Computed values

According to DFT (PBE), ScBN2 [C2/m] has an electronic DOS in a window of about ±0.2 eV centered on the Fermi energy of 0.123 states/eV per atom.
At the DFT-LDA level, a two-dimensional structure of Sb2Te3 [R-3m] (3L) shows an ionization potential of 4.87 eV.
According to DFT (PBE), a (100)-cut slab of zirconium titanium silicide ZrTiSi2 (ca. 7 Å thick, in the ordered crystal's own setting) has a workfunction of 3.73 eV.
At the PBEsol+D3 level, TlGaSeTe [R3m] shows a calculated band gap Eg of 0.00 eV.
At the DFT (PBEsol) level, the (10-10) surface of hcp Co [P63/mmc] (13.0 Å film) (remark: doubtful: it includes the strain energy of another functional's geometry) shows a surface energy σ of 3.34 J/m2. In experiments on Co (β (HCP), P63/mmc), the mean surface energy is 2.1 J/m².
According to DFT (PBEsol), the thallium indium gallium selenide Tl4InGa3Se8 [P-42m] has a cell volume per atom of 25.8 Å^3/atom.
At the DFT (PBEsol) level, RhAl3 [P4/mmm] shows a formation energy of -0.50 eV atom⁻¹.
According to DFT-LDA, a two-dimensional structure of rhombohedral BN (2L) (remark: doubtful) has a conduction band minimum below the vacuum level of 1.68 eV. In experiments on BN (cubic, F-43m), the electron affinity is -0.3 eV.